Relaxed structures from a DFT study of these cases:
- the sublimation Cu3(C9H15N2)3(s) → Cu3(C9H15N2)3(g) (C9H15N2 has SMILES CC(C)c1cc(C(C)C)[n-]n1); molecular crystal
- the sublimation 1/3 Cu3(C9H15N2)3(s) → CuC9H15N2(g) (C9H15N2 has SMILES CC(C)c1cc(C(C)C)[n-]n1); molecular crystal
- solid Cu3(C9H15N2)3 (C9H15N2 has SMILES CC(C)c1cc(C(C)C)[n-]n1); molecular crystal
- gaseous Cu3(C9H15N2)3 (C9H15N2 has SMILES CC(C)c1cc(C(C)C)[n-]n1)
- gaseous CuC9H15N2, the monomer of Cu3(C9H15N2)3 (C9H15N2 has SMILES CC(C)c1cc(C(C)C)[n-]n1)

They can include metastable forms, forms that only their symmetry keeps from distorting, and reference structures, such as a clean host or a free molecule. Many lattices were held, and may come from another functional.

The crystal (Cu3(C9H15N2)3), relaxed in rev-vdW-DF2 with the lattice free:
{"group": "P2_1/c", "cell": {"a": 14.473, "b": 13.243, "c": 17.035, "beta": 112.53}, "sites": [["C", "4e", 0.0453, 0.1819, 0.7547], ["C", "4e", 0.048, 0.6568, 0.2649], ["C", "4e", 0.0534, 0.2026, 0.2564], ["C", "4e", 0.0589, 0.6384, 0.5485], ["C", "4e", 0.1035, 0.1648, 0.197], ["C", "4e", 0.1323, 0.7173, 0.605], ["C", "4e", 0.138, 0.6736, 0.3347], ["C", "4e", 0.1462, 0.6954, 0.054], ["C", "4e", 0.2045, 0.5767, 0.9912], ["C", "4e", 0.2091, 0.6123, 0.3206], ["C", "4e", 0.2132, 0.0797, 0.9898], ["C", "4e", 0.2242, 0.1917, 0.9715], ["C", "4e", 0.2323, 0.6674, 0.6573], ["C", "4e", 0.234, 0.6583, 0.0478], ["C", "4e", 0.2552, 0.5483, 0.8676], ["C", "4e", 0.2617, 0.2483, 0.5522], ["C", "4e", 0.2635, 0.5107, 0.9555], ["C", "4e", 0.2933, 0.2054, 0.9227], ["C", "4e", 0.3178, 0.5934, 0.3738], ["C", "4e", 0.3508, 0.1833, 0.6797], ["C", "4e", 0.3519, 0.6456, 0.4603], ["C", "4e", 0.3544, 0.2456, 0.1203], ["C", "4e", 0.3729, 0.5012, 0.0164], ["C", "4e", 0.3862, 0.6236, 0.3275], ["C", "4e", 0.4287, 0.1559, 0.7649], ["C", "4e", 0.476, 0.2489, 0.316], ["C", "4e", 0.4911, 0.5856, 0.7438], ["Cu", "4e", 0.0191, 0.022, 0.3846], ["Cu", "4e", 0.0689, 0.1477, 0.5238], ["Cu", "4e", 0.2095, 0.0351, 0.693], ["H", "4e", 0.0046, 0.656, 0.809], ["H", "4e", 0.0146, 0.1538, 0.8007], ["H", "4e", 0.0154, 0.1717, 0.9868], ["H", "4e", 0.0492, 0.5758, 0.5874], ["H", "4e", 0.0606, 0.1895, 0.1312], ["H", "4e", 0.0865, 0.6069, 0.5016], ["H", "4e", 0.0998, 0.1777, 0.3219], ["H", "4e", 0.1004, 0.748, 0.6496], ["H", "4e", 0.1077, 0.0816, 0.1975], ["H", "4e", 0.1187, 0.1461, 0.7689], ["H", "4e", 0.1492, 0.2214, 0.9321], ["H", "4e", 0.1501, 0.7238, 0.3883], ["H", "4e", 0.1659, 0.0703, 0.0268], ["H", "4e", 0.1763, 0.5541, 0.8234], ["H", "4e", 0.1797, 0.0362, 0.9303], ["H", "4e", 0.18, 0.1954, 0.2162], ["H", "4e", 0.2213, 0.606, 0.6964], ["H", "4e", 0.229, 0.0652, 0.4471], ["H", "4e", 0.2664, 0.1615, 0.8632], ["H", "4e", 0.2667, 0.6345, 0.6155], ["H", "4e", 0.2853, 0.7219, 0.7], ["H", "4e", 0.2872, 0.0468, 0.0273], ["H", "4e", 0.2893, 0.6237, 0.8722], ["H", "4e", 0.294, 0.0039, 0.3399], ["H", "4e", 0.2982, 0.2146, 0.4066], ["H", "4e", 0.3044, 0.6254, 0.4952], ["H", "4e", 0.3094, 0.6867, 0.0805], ["H", "4e", 0.3261, 0.5107, 0.3849], ["H", "4e", 0.3495, 0.7284, 0.453], ["H", "4e", 0.3592, 0.5926, 0.2624], ["H", "4e", 0.3698, 0.1796, 0.9616], ["H", "4e", 0.3788, 0.0279, 0.5786], ["H", "4e", 0.3897, 0.1142, 0.7996], ["H", "4e", 0.3898, 0.7065, 0.3233], ["H", "4e", 0.4111, 0.5751, 0.0261], ["H", "4e", 0.4134, 0.0508, 0.4903], ["H", "4e", 0.4162, 0.1959, 0.1258], ["H", "4e", 0.4186, 0.1989, 0.3227], ["H", "4e", 0.4297, 0.624, 0.4993], ["H", "4e", 0.4356, 0.5644, 0.6808], ["H", "4e", 0.4511, 0.6231, 0.7793], ["H", "4e", 0.4626, 0.5949, 0.3624], ["H", "4e", 0.4706, 0.7308, 0.62], ["H", "4e", 0.4753, 0.0158, 0.722], ["H", "4e", 0.4831, 0.7056, 0.2157], ["N", "4e", 0.0646, 0.5893, 0.2122], ["N", "4e", 0.0682, 0.6379, 0.0041], ["N", "4e", 0.1044, 0.5648, 0.9657], ["N", "4e", 0.1637, 0.5621, 0.2463], ["N", "4e", 0.2053, 0.1771, 0.5697], ["N", "4e", 0.2607, 0.1367, 0.6483]]}

A free molecule (27 C, 3 Cu, 45 H and 6 N atoms), relaxed in rev-vdW-DF2:
81
pbc="F F F"
H 4.543 2.48 2.515
H -2.306 2.376 -4.683
H -2.053 -4.932 2.042
H 5.394 3.384 -0.226
H 4.954 4.483 1.106
H 4.818 5.036 -0.576
H 1.216 4.42 0.395
H 2.36 5.656 -0.2
H 2.453 5.087 1.49
H -0.621 4.653 -1.655
H -1.392 5.05 -3.211
H 0.245 5.662 -2.846
H 0.915 2.857 -5.306
H 1.145 4.601 -4.999
H -0.469 3.973 -5.403
H 5.472 -0.206 3.307
H 4.903 -0.699 4.925
H 4.947 1.022 4.487
H 1.257 0.11 4.334
H 2.426 1.227 5.083
H 2.423 -0.499 5.542
H -4.941 1.462 -3.604
H -4.251 0.903 -5.149
H -5.441 -0.104 -4.297
H -2.187 -1.904 -3.617
H -2.588 -1.097 -5.154
H -3.819 -2.086 -4.319
H -0.534 -1.993 4.534
H 0.408 -3.204 5.448
H -1.208 -3.619 4.812
H 1.212 -5.396 2.463
H -0.156 -5.663 3.572
H 1.434 -5.208 4.225
H -1.974 -4.173 -2.002
H -3.67 -4.704 -2.182
H -2.596 -5.515 -1.009
H -4.854 -3.328 1.146
H -4.325 -5.007 0.882
H -5.363 -4.21 -0.321
H 3.006 3.388 -1.014
H 1.134 3.328 -2.85
H 3.132 -1.127 3.234
H -3.851 -0.47 -2.42
H 1.281 -2.974 3.12
H -3.541 -2.589 -0.861
Cu 0.793 1.509 -0.761
Cu 0.842 -0.811 1.423
Cu -1.417 -0.792 -0.822
C 3.702 2.002 2.024
C -1.856 1.92 -3.807
C -1.657 -4 1.652
C 3.041 2.435 0.867
C -0.707 2.346 -3.128
C 3.068 0.812 2.403
C -2.308 0.788 -3.117
C -0.545 -3.291 2.123
C -2.152 -3.258 0.571
N 2.065 1.547 0.57
N -0.484 1.511 -2.089
N 2.081 0.548 1.517
N -1.471 0.551 -2.081
N -0.385 -2.183 1.363
N -1.377 -2.162 0.408
C 4.686 4.166 0.085
C 2.257 4.774 0.452
C -0.433 4.801 -2.729
C 0.46 3.751 -4.854
C 4.741 0.011 4.1
C 2.291 0.202 4.702
C -4.588 0.576 -4.152
C -2.985 -1.382 -4.167
C -0.281 -3.062 4.6
C 0.736 -5.042 3.39
C -2.856 -4.542 -1.457
C -4.53 -4.048 0.38
C 3.24 3.667 0.032
C 0.175 3.538 -3.363
C 3.304 -0.09 3.582
C -3.459 -0.134 -3.4
C 0.357 -3.56 3.292
C -3.288 -3.547 -0.366

A free molecule (27 C, 3 Cu, 45 H and 6 N atoms), relaxed in rev-vdW-DF2:
81
pbc="F F F"
H 4.558 2.505 2.596
H -2.312 2.44 -4.505
H -2.102 -4.903 2.242
H 5.322 3.253 -0.289
H 5.011 4.406 1.034
H 4.786 4.916 -0.653
H 2.563 5.126 1.55
H 1.234 4.47 0.562
H 2.382 5.64 -0.15
H -1.599 5.062 -3.108
H -0.999 4.549 -4.706
H -0.055 5.7 -3.736
H 1.897 2.485 -3.346
H 2.005 4.185 -3.885
H 1.085 2.995 -4.847
H 1.99 1.024 5.126
H 2.497 -0.599 5.677
H 1.319 -0.426 4.349
H 4.05 -2.014 4.249
H 4.643 -1.402 2.678
H 2.951 -1.92 2.848
H -5.438 -0.221 -4.053
H -5.006 1.127 -2.964
H -4.518 1.168 -4.676
H -1.938 -1.624 -4.355
H -2.67 -0.484 -5.51
H -3.632 -1.845 -4.872
H -1.227 -3.056 5.03
H 0.16 -4.008 5.629
H -1.091 -4.786 4.631
H 1.887 -4.342 2.281
H 0.789 -5.56 2.974
H 1.998 -4.76 4.014
H -4.781 -2.472 0.915
H -5.261 -2.865 -0.761
H -4.049 -1.594 -0.446
H -2.061 -4.633 -1.703
H -2.384 -2.92 -2.054
H -3.673 -4.129 -2.29
H 2.89 3.323 -0.922
H 0.375 3.958 -2.012
H 4.257 0.484 4.256
H -3.533 -0.863 -2.581
H 0.839 -2.572 3.706
H -3.699 -4.589 0.173
Cu 0.704 1.514 -0.54
Cu 0.788 -0.776 1.636
Cu -1.421 -0.831 -0.713
C 3.698 2.027 2.136
C -1.871 1.962 -3.635
C -1.694 -3.978 1.843
C 3.012 2.43 0.984
C -0.799 2.429 -2.866
C 3.057 0.865 2.579
C -2.271 0.757 -3.042
C -0.62 -3.234 2.343
C -2.148 -3.287 0.716
N 2.011 1.55 0.754
N -0.57 1.547 -1.866
N 2.036 0.584 1.736
N -1.477 0.517 -1.973
N -0.442 -2.15 1.553
N -1.385 -2.181 0.546
C 4.665 4.071 0.042
C 2.289 4.785 0.539
C -0.694 4.806 -3.678
C 1.341 3.308 -3.822
C 2.231 0.003 4.793
C 3.783 -1.414 3.364
C -4.652 0.509 -3.803
C -2.867 -1.095 -4.615
C -0.517 -3.856 4.774
C 1.301 -4.606 3.175
C -4.414 -2.581 -0.117
C -2.826 -3.844 -1.645
C 3.201 3.627 0.097
C 0.066 3.646 -3.029
C 3.382 0.012 3.774
C -3.344 -0.208 -3.452
C 0.281 -3.506 3.512
C -3.293 -3.631 -0.197

A free molecule (9 C, 1 Cu, 15 H and 2 N atoms), relaxed in rev-vdW-DF2:
27
pbc="F F F"
H -0.007 1.017 -0.839
H 3.408 0.709 0.475
H 2.415 2.037 -0.173
H 3.473 2.326 1.23
H 0.041 2.156 2.809
H 0.384 2.906 1.231
H 1.489 3.18 2.602
H 0.076 -2.293 -2.566
H -0.558 -0.687 -2.993
H -1.513 -2.142 -3.371
H -3.335 -0.715 -0.378
H -3.519 -1.215 -2.084
H -2.611 0.263 -1.674
H 2.094 0.742 2.607
H -1.792 -2.61 -0.929
Cu -0.743 -3.4 1.383
N 0.598 -1.034 1.699
C 0.046 0.199 -0.124
C 0.781 0.146 1.085
C -0.604 -1.028 -0.217
N -0.246 -1.736 0.897
C 2.808 1.588 0.754
C 0.846 2.431 2.112
C -0.84 -1.687 -2.627
C -2.827 -0.768 -1.352
C 1.662 1.197 1.698
C -1.528 -1.582 -1.258

A free molecule (9 C, 1 Cu, 15 H and 2 N atoms), relaxed in rev-vdW-DF2:
27
pbc="F F F"
H 0.995 0.732 1.131
H -0.818 0.867 3.193
H -2.522 1.272 3.517
H -2.085 -0.35 2.909
H -1.844 3.097 0.276
H -0.67 2.943 1.605
H -2.378 3.302 1.968
H 2.12 0.53 -2.662
H 1.461 -1 -3.284
H 3.191 -0.885 -2.886
H 1.813 -2.884 0.017
H 3.007 -2.895 -1.314
H 1.269 -3.056 -1.667
H -3.046 1.052 1.07
H 2.646 -0.575 -0.475
Cu -1.017 -1.84 -2.668
N -1.685 -0.243 -0.566
C 0.271 0.301 0.444
C -1.138 0.443 0.449
C 0.559 -0.519 -0.641
N -0.638 -0.826 -1.224
C -1.851 0.723 2.837
C -1.709 2.73 1.304
C 2.185 -0.565 -2.573
C 2.003 -2.553 -1.014
C -2.004 1.225 1.394
C 1.885 -1.025 -1.138

A free molecule (9 C, 1 Cu, 15 H and 2 N atoms), relaxed in rev-vdW-DF2:
27
pbc="F F F"
H 0.82 0.979 0.105
H 2.489 -2.386 -0.732
H 3.043 -0.818 -0.099
H 3.586 -2.329 0.676
H 1.006 -1.011 3.116
H 2.154 0.006 2.214
H 2.708 -1.52 2.944
H -1.173 0.945 -3.187
H -0.225 2.156 -2.289
H -1.823 2.592 -2.948
H -2.52 2.197 0.753
H -2.618 3.327 -0.626
H -1.036 2.909 0.076
H 1.236 -2.819 1.387
H -2.919 0.961 -1.397
Cu -2.551 -2.336 0.635
N -0.721 -1.927 0.069
C 0.113 0.154 0.041
C 0.329 -1.172 0.449
C -1.161 0.183 -0.55
N -1.669 -1.065 -0.566
C 2.73 -1.835 0.188
C 1.864 -1.035 2.428
C -1.245 1.782 -2.476
C -2.03 2.508 -0.182
C 1.519 -1.782 1.133
C -1.906 1.334 -1.163
